zinc-blende BP (110) surface, 8.0 Å film by hybrid DFT (HSE06) → ionization energy 6.2 eV
wurtzite MgSe (space group P63mc), (11-20) surface, 8.4 Å film by HSE06@PBE → ionization energy 7.0 eV
CdCl2-type CdBr2 (space group R-3m), sheet, 1 layer by hybrid DFT (HSE06) → ionization energy 8.0 eV
InAlP$_{2}$ (010) surface (space group Cm), 8.0 Å film by DFT-PBEsol → ionization energy 5.6 eV